DFT results

formula & space group & method & result \\
\hline
Ca$_{3}$Y$_{3}$Bi$_{2}$Se$_{4}$ (01$\bar{1}$3) & P$\bar{3}$m1, no. 164 & r2SCAN+rVV10 & E$_{surf}$ 0.7 J/m2 \\
Ag$_{5}$(PO$_{4}$)Se & P4/nmm, no. 129 & r2SCAN+rVV10 & mean atomic volume 15 Å3/atom \\
Mo$_{2}$Re$_{2}$CN & P$\bar{6}$m2, no. 187 & Meep, on r2SCAN & polarization extinction ratio (PER) of the wire grid at 365 nm 50.9 dB; 365 nm transmittance as a wire-grid polarizer 57 % \\
LiCo4GaO8 & P63mc & r2SCAN+U & computed E$_{g}$^dir 1.97 eV; computed E$_{g}$^SOC 1.92 eV \\